## Ga3InAs4 (P3m1)
GFN1-xTB (tight binding) results
bulk modulus: 60 GPa

## In2CuAg5 (Pmm2)
MACE-MPA-0 (machine-learned potential) results
bulk modulus: 76 GPa

## NiFeO2 (P4/mmm)
MACE-MPA-0 (machine-learned potential) results
bulk modulus: 198 GPa

## PtZrSi (F-43m), in the TiPtSi lattice
r²SCAN results
bulk modulus: 271 GPa